diffusion of S within the plane of the Σ3 (111)/[1-10] symmetric tilt GB of FCC Rh by RPBE (remark: the same calculation in r2SCAN missed its lab check) → segregation energy relative to the most stable site in bulk Rh (negative = favourable) -0.08 eV